DFT results

1. Rb4KF5 (Immm), neutral F vacancy (site 2 of 3), 30-atom cell: LDA (remark: doubtful: the moment doesn't fit the electron count, so bands are partly filled on this k-mesh) total magnetic moment per cell 0.667 Bohr magnetons, maximum local spin moment 0.100 Bohr magnetons
2. ScAl5N6 (P3m1), Si substituting for Al (site 1 of 5), 1 in 20: r2SCAN total magnetic moment per cell 1 Bohr magnetons, maximum local spin moment 0.093 Bohr magnetons
3. ZrNbO$_4$F (P222$_1$, no. 17), chlorine dopant on an oxygen site (ClO) (next to 1 Nb), 1 out of 16: vdW-DF-cx (remark: doubtful) total magnetic moment per cell 0.184 Bohr magnetons, maximum local spin moment 0.068 Bohr magnetons
4. AgBC4N4 (P-43m), Cl substituting for C, 6.25% Cl: r2SCAN+D4 total magnetic moment per cell 1 Bohr magnetons, maximum local spin moment 1.037 Bohr magnetons
5. KAg$_2$AlF$_6$ (R$\bar{3}$, no. 148), mercury dopant on an aluminum site (HgAl), 1 out of 4: PBEsol total magnetic moment per cell 1 Bohr magnetons, maximum local spin moment 0.146 Bohr magnetons
6. Sr$_3$CaIrO$_6$ (R$\bar{3}$c, no. 167), phosphorus dopant on an oxygen site (PO), 1 out of 24: PBEsol (remark: doubtful: the moment doesn't fit the electron count, so bands are partly filled on this k-mesh) total magnetic moment per cell 2.889 Bohr magnetons, maximum local spin moment 0.464 Bohr magnetons
7. La$_2$NiPtO$_6$ (C2/m, no. 12), bismuth dopant on a nickel site (BiNi), 1 out of 4: SOGGA (remark: not the ground state) total magnetic moment per cell 5 Bohr magnetons, maximum local spin moment 1.374 Bohr magnetons
8. Ni$_8$Ge (I4/mmm, no. 139), neutral nickel monovacancy (VNi) (next to 2 Ge and 10 Ni), supercell of 27 atoms: r2SCAN (remark: doubtful) total magnetic moment per cell 11.47 Bohr magnetons
9. ordered Cd$_{0.375}$Zn$_{0.625}$Se (Pmm2, no. 25), neutral hydrogen interstitial ($\mathrm{H_{i}}$), supercell of 32 atoms: r2SCAN total magnetic moment per cell 1 Bohr magnetons
10. AgGeAsO$_5$ (C2/c, no. 15), neutral silver monovacancy (VAg), supercell of 32 atoms: LDA total magnetic moment per cell 1 Bohr magnetons, maximum local spin moment 0.183 Bohr magnetons
11. CdGeO$_3$ perovskite (Pnma, no. 62), gallium dopant on a germanium site (GaGe), 1 out of 8: r2SCAN (remark: doubtful: the moment doesn't fit the electron count, so bands are partly filled on this k-mesh) total magnetic moment per cell 0.628 Bohr magnetons, maximum local spin moment 0.035 Bohr magnetons
12. SnGe2Si5 (Pmm2), neutral Ge vacancy (site 1 of 2), 32-atom cell: PBEsol (remark: doubtful) total magnetic moment per cell 0.218 Bohr magnetons, maximum local spin moment 0.032 Bohr magnetons